First-principles data

[DFT (r2SCAN)] Cs2BrClF2 (Cmcm): crystal density = 3.88 g/cc, decomposition energy (negative if stable) = 11 meV per atom, energy of cohesion = 2.96 eV/atom
[DFT (r2SCAN)] KY(SeO3)2 (Pnma): crystal density = 3.78 g/cc, decomposition energy (negative if stable) = -34 meV per atom, energy of cohesion = 4.65 eV/atom [experimental value: density = 3.831 g/cm³ (calculated from X-ray cell)]
[r2SCAN+rVV10] Al2 O2 Se1 (No. 36): crystal density = 3.57 g/cc, decomposition energy (negative if stable) = 101 meV per atom, energy of cohesion = 5.65 eV/atom
[DFT (r2SCAN)] HfOS (R-3m): crystal density = 7.25 g/cc, decomposition energy (negative if stable) = 56 meV per atom